DFT results

At the transition-state theory on optB88-vdW//r2SCAN+rVV10 level, tetrakis(dimethylamido)hafnium adsorbed on a full inhibitor layer of 1-octanethiol (bound by OctSH → C8H17S* + ½ H2; 6.1 per nm²), less one molecule per cell, on clean Cu(111) surface (1.48 nm² surface unit cell) (remark: not checked against measurements; with estimated vibrations) shows a lg(k_des/s⁻¹), molecular desorption, T = 150 °C of 10.6 and a lg(k_des/s⁻¹), molecular desorption, T = 250 °C of 12.3.
At the transition-state theory on HSE06-D3(BJ)//r2SCAN+rVV10 level, MoO2Cl2 adsorbed on a full inhibitor layer of aniline (bound by aniline + OH* → C6H6N* + H2O; 4.2 per nm²) on OH-terminated amorphous HfO₂ (6.7 OH nm⁻²) (1.19 nm² surface unit cell) (remark: not checked against measurements; one patch of a glass that a learned potential made; with estimated vibrations) shows a lg(k_des/s⁻¹), molecular desorption, T = 250 °C of 12.2.
According to transition-state theory on optB88-vdW//r2SCAN+rVV10, H2 adsorbed on OH-terminated a-SiO₂ (4.1 groups/nm²) following O–H* + Ru(tmm)(CO)₃(g) → O–Ru(CO)₃(tmm·H)* (1.45 nm² surface unit cell) (remark: not checked against measurements; one patch of a glass that a learned potential made; the slab has a lower form) has a lg(k_des/s⁻¹), molecular desorption, T = 150 °C of 12.9, a lg(k_des/s⁻¹), molecular desorption, T = 250 °C of 13.0, a lg(k_des/s⁻¹), molecular desorption, T = 350 °C of 13.1 and a lg(k_des/s⁻¹), molecular desorption, T = 450 °C of 13.1.
At the transition-state theory on rev-vdW-DF2//r2SCAN+rVV10 level, tetrakis(tert-butoxo)hafnium adsorbed on a full inhibitor layer of butanethiol (bound by BuSH → C4H9* + S* + ½ H2; 2.7 per nm²) on clean W(110) surface (1.48 nm² surface unit cell) (remark: not checked against measurements; the inhibitors move aside, over an unknown barrier; with estimated vibrations) shows a lg(k_des/s⁻¹), molecular desorption, T = 150 °C of 12.6.
According to transition-state theory on optB88-vdW//r2SCAN+rVV10, MoO2Cl2 adsorbed on a full inhibitor layer of dichlorodimethylsilane (bound by SiMe2Cl2 + H* → SiC2H6Cl* + HCl; 2.6 per nm²) on a-Si₃N₄ surface bearing 4.3 NH₂ groups and 4.3 NH groups per nm² (1.16 nm² surface unit cell) (remark: not checked against measurements; one patch of a glass that a learned potential made; the slab has a lower form; with estimated vibrations) has a lg(k_des/s⁻¹), molecular desorption, T = 250 °C of 11.5.
According to transition-state theory on optB88-vdW//r2SCAN+rVV10, H2 adsorbed on a full inhibitor layer of 3-hexyne (bound by hexyne → C6H9* + ½ H2; 3.2 per nm²) on clean Ru(0001) surface (1.57 nm² surface unit cell) (remark: r2SCAN+rVV10 missed its lab check on layers' densities and losses) has a lg(k_des/s⁻¹), molecular desorption, T = 150 °C of 11.7, a lg(k_des/s⁻¹), molecular desorption, T = 250 °C of 11.7, a lg(k_des/s⁻¹), molecular desorption, T = 350 °C of 11.7 and a lg(k_des/s⁻¹), molecular desorption, T = 450 °C of 11.7.
According to transition-state theory on r2SCAN+rVV10, a full inhibitor layer of trimethylamine (bound by NMe3 → NMe3*) on OH-terminated amorphous Al₂O₃ (7.2 OH nm⁻²) (supercell area 1.11 nm², surface density 0.9 molecules per nm²) (remark: this method missed its lab check on layers' densities and losses; another form might fill its gaps; one patch of a glass that a learned potential made; the slab has a lower form; this layer may not form) has a lg(k_des/s⁻¹), molecular desorption, T = 150 °C of 2.5, a lg(k_des/s⁻¹), molecular desorption, T = 250 °C of 5.3, a lg(k_des/s⁻¹), molecular desorption, T = 350 °C of 7.3 and a lg(k_des/s⁻¹), molecular desorption, T = 450 °C of 8.6.
According to transition-state theory on optB88-vdW//r2SCAN+rVV10, (2,4-dimethylpentadienyl)(ethylcyclopentadienyl)ruthenium adsorbed on a full inhibitor layer of butanal (bound by butanal → C4H7O* + ½ H2; 5.6 per nm²) on bare TiN(100) slab (1.78 nm² surface unit cell) (remark: not checked against measurements; with estimated vibrations) has a lg(k_des/s⁻¹), molecular desorption, T = 150 °C of 10.1, a lg(k_des/s⁻¹), molecular desorption, T = 250 °C of 11.8 and a lg(k_des/s⁻¹), molecular desorption, T = 350 °C of 12.9.